Calculated properties

CsRbLi4I6 [C2/m] / r2SCAN (remark: doubtful: it includes the strain energy of another functional's geometry) / CsLi$_{2}$I$_{3}$–RbLi$_{2}$I$_{3}$ mixing energy (Immm endmembers as reference): 1.531 meV per atom